1. sodium silver aluminum oxide NaAgAl₂O₄ (Pc), (101) slab: r2SCAN meta-GGA surface energy per unit area 1.34 J/m²
2. (100)-oriented As₂S₉ surface (I2₁3): r2SCAN+rVV10 surface energy per unit area 0.15 J/m²
3. (131)-oriented Zr₄BN₂ surface (Cmcm): r2SCAN meta-GGA surface energy per unit area 2.08 J/m²
4. lanthanum thorium oxide La₂Th₂O₇ (Fd3̄m), (110) slab: r2SCAN+rVV10 (remark: may be polar) surface energy per unit area 1.05 J/m²
5. Fe-Mn-Sn compound Fe₂MnSn (P4/mmm), (100) slab: r2SCAN meta-GGA surface energy per unit area 1.49 J/m²
6. W2Te3Se (Cmce), (001) surface: r2SCAN+rVV10 surface energy per unit area 0.19 J/m²
7. (100)-oriented anticotunnite Li₂O surface: r2SCAN meta-GGA surface energy per unit area 0.81 J/m²
8. RhVO4 (Cmcm), (111) surface: r2SCAN+U surface energy per unit area 1.34 J/m²
9. (100)-oriented Mg₁₆Cd₇Sb₂Te₂₃ surface (P1): r2SCAN meta-GGA surface energy per unit area 0.31 J/m²
10. strontium chromium oxide Sr₅Cr₂O₇ (Immm), (110) slab: r2SCAN meta-GGA surface energy per unit area 0.99 J/m²
11. thallium strontium oxide Tl₄Sr₃O₅ (C2/m), (401) slab: r2SCAN meta-GGA surface energy per unit area 0.17 J/m²
12. nickel tin antimonide Ni₄SnSb₁₂ (Im3̄), (310) slab, without spin polarization: r2SCAN meta-GGA surface energy per unit area 0.45 J/m²